{"formula": "PtS2", "sg": "P-3m1", "case": "sheet, 3 layers", "xc": "HSEsol", "conduction band minimum below the vacuum level [eV]": 4.84}
{"formula": "Sc2Te3", "sg": "R-3m", "case": "2D form, layer count 2", "xc": "DFT (LDA)", "conduction band minimum below the vacuum level [eV]": 5.12}
{"formula": "InP", "case": "film, in (110) orientation,, roughly 8 Å in thickness, outermost P sites occupied by As", "xc": "PBE0@PBE", "conduction band minimum below the vacuum level [eV]": 3.21}
{"formula": "ordered AlP0.5Sb0.5", "sg": "R3m", "case": "(11-20) surface plane, thickness t = 8.2 Å", "xc": "DFT-PBE", "conduction band minimum below the vacuum level [eV]": 4.08}